DFT results

| Compound | Symmetry | System | Functional | a-axis phonon thermal conductivity κph [W/(m K)] | Phonon thermal conductivity along b [W/(m K)] | κ_lat (c axis) [W/(m K)] |
|---|---|---|---|---|---|---|
| Na5Eu4Si4O16F | I-4, tetragonal | for T = 300 K | r2SCAN | 0.93 | 0.93 | 1.2 |